Computed values

Ir$_{4}$Sb$_{3}$Sr$_{2}$Zn (space group P-4m2) was studied in r²SCAN, where its bulk modulus B$_{0}$ equals 125 GPa.

Within r²SCAN+rVV10, AgAs$_{2}$CuSe$_{4}$ (space group Fmm2) is found to have an atomic volume of 20.6 Å³ per atom.

Ac$_{3}$O$_{8}$PuRb$_{3}$ (space group R-3m) was studied in r²SCAN, where its saturation magnetisation μ_0M_s equals 0.14 T.

LaAu2Ga2 (space group P4/nmm) was studied in r²SCAN, where its plasma energy equals 4.90 eV, its rms electron group velocity at E$_{F}$ equals 6.00 ×10⁵ m/s, its product of electrical resistivity ρ and carrier mean free path λ equals 13.2 ×10⁻¹⁶ Ω m², its lowest plasma frequency ω$_{p}$ equals 3.79 eV, its highest plasma frequency ω$_{p}$ in any direction equals 5.38 eV and its resistivity scaling figure of merit ρλ for the best axis equals 11.1 ×10⁻¹⁶ Ω m².

N$_{4}$Na$_{2}$UZr (space group P2/m) was studied in r²SCAN, where its formation energy from the elements equals -1.29 eV atom⁻¹.

C$_{8}$H$_{5}$F$_{2}$N$_{3}$S (space group P2$_{1}$/c) was studied in r²SCAN+rVV10, where its ΔE(VB1–VB2) equals 0.00 eV.

Within r²SCAN, monoclinic double perovskite LuO$_{6}$Sr$_{2}$Ta is found to have a mean Bader effective charge Q$_{B}$ of Sr of 1.62 e, a mean Bader effective charge Q$_{B}$ of Lu of 2.18 e, a mean Bader effective charge Q$_{B}$ of Ta of 3.00 e and a mean Bader effective charge Q$_{B}$ of O of -1.40 e.

Within r²SCAN, Ba$_{2}$Ga$_{6}$O$_{11}$ (space group Pnnm) is found to have a number of 2p electrons per oxygen atom in filled states of 5.0 and a centre of gravity of the occupied O 2p states with respect to the top of the valence band of -2.00 eV.

Ag$_{2}$S$_{6}$TaV$_{2}$ (space group P-1) was studied in r²SCAN, where its d$_{NN}$(V–S) equals 2.38 Å, its d$_{NN}$(Ag–S) equals 2.42 Å and its d$_{NN}$(Ta–S) equals 2.43 Å.

Tl4MnCl6 (space group P4/mnc) was studied in r²SCAN+U+rVV10, where its E above hull equals 9 meV/atom, its D$_{calc}$ equals 5.91 g/cc and its spin-orbit-corrected formation energy per atom equals -1.232 eV atom⁻¹.

Within r²SCAN, Ho$_{3}$N$_{4}$OP (space group I4/mcm) is found to have an electron density-of-states effective mass of 0.96 m0, a N$_{c}$ at room temperature of 2.4e+19 cm⁻³, a CB1–CB2 separation of 0.84 eV, a hole effective mass of 0.81 m0, a hole DOS mass m$_{dh}$ of 1.7 m0 and a valence-band effective DOS at room temperature of 5.5e+19 cm⁻³.

ScRh2PdB (space group P4/mmm) was studied in r²SCAN, where its atomic volume equals 13.9 Å³ per atom.